First-principles data

Nb<sub>2</sub>NiS<sub>6</sub> (C2/m) was studied in r²SCAN+rVV10, where its zz component of the Ni electric-field-gradient tensor in its principal axis system equals -8.07 ×10²¹ V/m², its (V<sub>xx</sub> − V<sub>yy</sub>)/V<sub>zz</sub> at the Ni site equals 0.20, its magnitude of the Ni quadrupole coupling constant equals 31.6 MHz, its highest ν<sub>NQR</sub>(Ni) equals 15.9 MHz, its zz component of the Nb electric-field-gradient tensor in its principal axis system equals -4.85 ×10²¹ V/m² and its (V<sub>xx</sub> − V<sub>yy</sub>)/V<sub>zz</sub> at the Nb site equals 0.82. Within DFT-r2SCAN, CoFe<sub>2</sub>Zr<sub>3</sub> (P4/mmm) is found to have an average interband ε₂ between 800 and 2500 nm of 19.